{"formula": "single bismuth adatom on a bare GaAs(110) surface", "xc": "r²SCAN+rVV10", "shortest distance to an Ga atom at the transition state of the lowest-barrier hop [Å]": 2.81, "z_TS − z_top(clean) for the lowest-barrier hop [Å]": 1.37, "Bader charge at the saddle point of the lowest-barrier hop [e]": 0.24, "size of the adatom's Hirshfeld spin moment at the activated state of the easiest hop [μB]": 0.48}